crystal, symmetry, method, result
Li4FeN2, No. 71, optB86b-vdW, average DOS within approximately ±0.2 eV of the Fermi level 0.488 states/eV per atom; spin polarisation of the electronic states near the Fermi level 36.50 %; highest spin moment of any atom 2.104 μB
Zr6SiAs2, No. 189, DFT-r2SCAN, average DOS within approximately ±0.2 eV of the Fermi level 0.305 states/eV per atom; arithmetic mean of the Voigt and Reuss shear moduli 75.83 GPa; VRH-averaged elastic modulus E 191.3 GPa; elastic tensor component C11 235.4 GPa; elastic tensor component C12 97.29 GPa; elastic tensor component C13 80.36 GPa